Calculated properties

Task: estimate the GFN1-xTB (tight binding) result for SiGe3C4 [#8].
Answer: calculated largest gap near E_F 3.075 eV and calculated HOMO-LUMO energy gap ΔE_HL 3.075 eV

Task: estimate the DFT-r2SCAN result for a Mg atom occupying an In lattice site in LaPd9In2 [#123] (1 in 4).
Answer: cell length a 4.102 Å, c-axis lattice parameter 11.95 Å, avg. dopant–NN distance (12 neighbors) 2.825 Å and relative change in volume per atom -0.707 %

Q: What does DFT-HSE06 give for a Si atom occupying an As lattice site (next to 3 Au and 6 Ca) in CaAuAs [#157] (1 in 9)?
A: The calculated HOMO-LUMO energy gap ΔE_HL is 0.000 eV.

Task: estimate the HSEsol result for Pd3AsSe(001) [#12] (12.8 Å film).
Answer: workfunction 5.10 eV

Q: What does DFT (LDA) give for a film with its surfaces parallel to the (110) planes of Cu8Sb (about 11 Å thick)?
A: The workfunction is 4.59 eV.

Q: What does r2SCAN+rVV10 give for lithium zirconium oxide(100) [#65] (8.4 Å film)?
A: The electron affinity χ is 1.15 eV.

Q: What does DFT-PBEsol give for Li2AlGaTe2Se2 [#1]?
A: The calculated density is 4.163 g/cm³, the mean nearest-neighbour (NN) spacing is 2.503 Å, the cell length a is 7.066 Å, the length of lattice vector b is 7.067 Å, the c-axis lattice parameter is 8.651 Å and the average distance from Te to its 4 nearest neighbors is 2.667 Å.

Q: What does DFT-HSE06 give for a film with its surfaces parallel to the (0001) planes of Cr2Mn (about 12 Å thick ({111} on the underlying cubic axes), with V for the outermost Cr)?
A: The workfunction is 3.39 eV.

Task: estimate the r2SCAN+D3(BJ) result for Hf2Ti2SnS10 [#12] (remark: doubtful).
Answer: CBM effective mass 0.75 m₀

Q: What does DFT-PBEsol give for a Ge atom occupying a Si lattice site in Fe5Si [#123] (1 in 4)?
A: The cell length a is 2.805 Å, the c-axis lattice parameter is 8.234 Å, the avg. dopant–NN distance (8 neighbors) is 2.418 Å and the relative change in volume per atom is 1.080 %.

Task: estimate the DFT-HSE06 result for Ni3AgCoCuSn2 [#6].
Answer: magnetic moment per atom 0.26 μB per atom

Q: What does optB88-vdW give for an ultrathin sheet of AgP2VS6 [#13] (1 layer) (remark: not the ground state)?
A: The IP is 5.61 eV.

Q: What does DFT-PBEsol give for La8CuSn2(010) [#2] (6.4 Å film)?
A: The density of states within about 0.2 eV of the Fermi energy is 1.052 states/eV per atom.

Q: What does DFT-r2SCAN give for a neutral O vacancy defect in calcium titanium trioxide [#148] (40-atom cell)?
A: The calculated largest gap near E_F is 3.055 eV and the calculated HOMO-LUMO energy gap ΔE_HL is 1.023 eV.
Experimentally, undoped CaTiO3 (Pnma) has a band gap of 3.49 eV.

Q: What does DFT-PBEsol give for PtGeS(100) [#29] (11.7 Å film)?
A: The mean nearest-neighbour (NN) spacing is 2.337 Å, the film thickness measured between the outermost atomic centers is 10.23 Å and the minimum interatomic distance is 2.311 Å.

Task: estimate the DFT-PBEsol result for Sr6AlSb2(10-10) [#189] (14.9 Å film).
Answer: mean nearest-neighbour (NN) spacing 3.306 Å, film thickness measured between the outermost atomic centers 13.47 Å and minimum interatomic distance 3.192 Å

Q: What does DFT-HSE06 give for a neutral Ga vacancy defect (5-fold site) in Y2AuCu4Ga3 [#115] (30-atom cell)?
A: The density of states within about 0.4 eV of the Fermi energy is 0.429 states/eV per atom.

Task: estimate the HISS result for Ca3Mg4Y2(11-20) [#164] (11.0 Å film).
Answer: density of states within about 0.2 eV of the Fermi energy 0.847 states/eV per atom

Task: estimate the DFT-HSE06 result for Au2In(100) [#36] (6.6 Å film) (remark: doubtful: it includes the strain energy of another functional's geometry).
Answer: surface formation energy 0.82 J m-2

Task: estimate the r2SCAN+rVV10 result for Co3Ni(11-20) [#166] (4.9 Å film).
Answer: workfunction 4.52 eV

Task: estimate the DFT-PBEsol result for the (101) surface of Sc2TiZn3 [P4/mmm] (12.3 Å film).
Answer: density of states within about 0.2 eV of the Fermi energy 1.114 states/eV per atom

Task: estimate the rev-vdW-DF2 result for Sc2CuGe2 [#12].
Answer: density of states within about 0.2 eV of the Fermi energy 0.619 states/eV per atom

Q: What does DFT-PBEsol give for Ba2TiMnSe6 [P-3m1] (remark: not the ground state; without LO-TO splitting)?
A: The top zone-centre optical mode is 289 1/cm.

Task: estimate the DFT-HSE06 result for a film with its surfaces parallel to the (100) planes of SrAu5Zn (about 11 Å thick, with Ag for the outermost Au).
Answer: density of states within about 0.2 eV of the Fermi energy 0.324 states/eV per atom

Q: What does r2SCAN+rVV10 give for a neutral O vacancy defect (site 2 of 3) in BaGeAs2O8 [#12] (36-atom cell)?
A: The calculated largest gap near E_F is 3.666 eV and the calculated HOMO-LUMO energy gap ΔE_HL is 3.666 eV.

Task: estimate the DFT-r2SCAN result for GeSiO4(010) [#65] (9.2 Å film).
Answer: IP 7.86 eV

Q: What does r2SCAN+SOC give for Ti2Co3IrPt2 [C2/m] (remark: doubtful)?
A: The magnetic moment per atom is 0.45 μB per atom.

Task: estimate the PET-MAD-S 1.6 (machine-learned potential) result for Na2AgCl3 [#71].
Answer: formation energy -1.62 eV per atom

Task: estimate the TASK result for a N atom occupying an O lattice site (site 4 of 8) in HfTiGe2O8 [#8] (1 in 24).
Answer: total spin magnetic moment of the cell 1 μ_B and max. atomic spin moment m_s 0.658 μ_B

Task: estimate the DFT-HSE06 result for Si8P7N [#8].
Answer: formation energy -0.09 eV per atom

Q: What does DFT-HSE06 give for Y6AsN2S2(110) [#12] (5.3 Å film)?
A: The workfunction is 3.00 eV.

Q: What does DFT-PBEsol give for TaNbSe8 [#89]?
A: The density of states within about 0.2 eV of the Fermi energy is 0.260 states/eV per atom.